At the PBEsol level, YPt3Ge (P4mm) shows a volume of 18.3 Å³/atom. At the MS2 level, Cu2ZnSiS2Se2 (Fmm2) (at 4 GPa) shows a mean electron effective mass of 0.19 m_e. At the r2SCAN level, A15 Nb3Al (Pm-3n, cubic) shows a volume of 17.4 Å³/atom. At the PET-OMat-S (machine-learned potential) level, HgZnSe2 (P63mc, hexagonal) (remark: without LO-TO splitting) shows a highest zone-center phonon frequency of 213 cm-1.